First-principles data

Calculations on HfSnTe4 [I-4] (-1.2% (001) biaxial strain) with DFT-PBE yield an a-axis lattice constant of 6.406 angstrom, a lattice parameter c of 11.81 angstrom, a density of 5.533 g/cm^3, a mean nearest-neighbor separation of 2.760 angstrom, a smallest first-neighbour distance of tellurium of 2.750 angstrom and a longest center-to-vertex distance in the Te coordination polyhedron of 2.811 angstrom.

Calculations on LuCoSi2 [Immm] with DFT-PBE yield an a-axis lattice constant of 3.997 angstrom, a b of 8.320 angstrom and a lattice parameter c of 15.03 angstrom.

Calculations on K2SeBr6 [Fm-3m] (external pressure of 2 GPa) with HSE06@PBE (remark: doubtful: the step to a band edge, which was taken from another method's bands, may not hold here) yield a calculated smallest direct gap of 2.754 eV.

Calculations on PbSi2C2Sn [P3m1] (-0.75% (0001) biaxial strain) with rev-vdW-DF2 yield an average DOS within approximately ±0.2 eV of the Fermi level of 0.285 states/eV per atom, a strain-induced change in total energy of 2.089 meV/atom and an average in-plane stress (tensile positive) of -2.662 GPa.

Calculations on ordered Mg0.375Zn0.625S0.125Se0.875 [Pm] (-1.5% (010) biaxial strain) with PBE0@PBE yield a calculated E_gap of 3.35 eV.

With DFT-PBEsol, we obtain for Cu2CdSnO4 [P-3m1] (remark: doubtful) an average DOS within approximately ±0.2 eV of the Fermi level of 0.423 states/eV per atom.

With PBE+D3(BJ), we obtain for AuCuSn [I4/mmm] (remark: doubtful: it includes the strain energy of another functional's geometry) a ΔHf of -0.05 eV per atom.

With DFT (LDA), we obtain for WTaSi4 [Pmma] an average DOS within approximately ±0.4 eV of the Fermi level of 0.506 states/eV per atom.

With SCAN, we obtain for MnS2 [Fd-3m] (+1.5% [111] uniaxial strain) a net magnetization of 0.99 μB/atom.

With PBE0@PBE, we obtain for γ-SnF2 (+2% (001) biaxial strain) a calculated smallest direct gap of 5.594 eV.

Calculations on ordered Hf0.5Ti0.5N [P4/mmm] with RPBE yield a volume of 11.0 Å³/atom.

Calculations on Pb3HgS2Se2 [Cm] with DFT-r2SCAN yield an electron effective mass m* of 0.32 m₀.

With DFT (LDA), we obtain for TaWS2Se2 [P-6m2] an average DOS within approximately ±0.2 eV of the Fermi level of 0.442 states/eV per atom.

With DFT-PBEsol, we obtain for PtNiAl3 [P3m1] (+3% (0001) biaxial strain) a calculated E_gap of 0.00 eV.

Calculations on Ba2TiPbO6 [Fm-3m] with MACE-MPA-0+D3(BJ) (machine-learned potential) yield a volume of 14.3 Å³/atom.

With DFT-r2SCAN, we obtain for ordered Ga2.5In0.5N2As [P3m1] a density of 5.955 g/cm^3, a mean nearest-neighbor separation of 2.049 angstrom, an a-axis lattice constant of 3.258 angstrom, a lattice parameter c of 20.31 angstrom and an average In-site bond length (first coordination sphere) of 2.331 angstrom.

With r2SCAN+rVV10, we obtain for InGa2PBi2 [I-4m2] (+3% biaxial strain in the (001) plane, other dimensions held) an average DOS within approximately ±0.2 eV of the Fermi level of 0.097 states/eV per atom.

Calculations on LiAg7 [Fm-3m] (keeping the LiPd7 lattice) with GFN1-xTB (tight binding) yield a GH of 57.50 GPa, a Young's modulus (Voigt–Reuss–Hill average) of 160.1 GPa, a single-crystal elastic constant C11 of 290.8 GPa, a single-crystal elastic constant C12 of 224.9 GPa, a single-crystal elastic constant C44 of 83.49 GPa and a Hill-averaged Poisson ratio of 0.392.

Calculations on ordered WGe0.2Si1.8 [Imm2] (-3.6% [010] uniaxial strain) with DFT-PBEsol yield a longest center-to-vertex distance in the W coordination polyhedron of 2.691 angstrom and a mean ε_trans of 0.802 %.

With r2SCAN+rVV10, we obtain for a sheet of In6TeS5 (remark: doubtful) a CBM depth below vacuum of 4.21 eV.

With DFT-r2SCAN, we obtain for tetragonal Ruddlesden-Popper Sr3Hf2O7 [I4/mmm] (external pressure of 4.5 GPa) an electron effective mass m* of 0.50 m₀.

With DFT-r2SCAN, we obtain for Mn2SO4F2 [C2/c] a net magnetization of 0.00 μB/atom.

With DFT-PBE, we obtain for Mo2P3F3 [Cmmm] (external pressure of 6 GPa) a volume of 19.5 Å³/atom.

Calculations on In2PI [P-6m2] (at 2 GPa) with DFT-HSE06 yield a calculated smallest direct gap of 0.639 eV.

Calculations on a sheet of HfSnSe4 (-1% uniaxial strain along a shortest lattice vector) with optB86b-vdW yield a calculated E_gap of 0.00 eV.

Calculations on a sheet of YInS2Cl2 with HSE06@PBE (remark: doubtful) yield a CBM depth below vacuum of 3.83 eV.

With optB86b-vdW, we obtain for In3AlGa2P6 [P31m] (+1% (0001) biaxial strain) an electron effective mass m* of 0.14 m₀.

With DFT-PBE, we obtain for an atomically thin sheet of GeSb2STe3 (εyy = +3%, other strain components zero, y in-plane and ⊥ shortest lattice vector) an electron effective mass m* of 0.12 m₀.

Calculations on Li3AuI4 [I4/mmm] with PET-MAD-S 1.6 (machine-learned potential) yield a volume of 27.5 Å³/atom.

Calculations on KO4I [I4_1/a] with DFT-PBEsol (remark: doubtful) yield an orientationally averaged effective hole mass (harmonic average) of 6.756 m₀.

Calculations on ordered Mg0.5Zn0.5SnO3 [R3] with MACE-MPA-0+D3(BJ) (machine-learned potential) yield a GH of 63.91 GPa, a Young's modulus (Voigt–Reuss–Hill average) of 169.0 GPa, a single-crystal elastic constant C11 of 283.9 GPa, a single-crystal elastic constant C12 of 134.2 GPa, a single-crystal elastic constant C13 of 95.80 GPa and a single-crystal elastic constant C33 of 227.9 GPa.

Calculations on Mg2MnFe2O5 [P1] with DFT-r2SCAN yield a net magnetization of 0.00 μB/atom.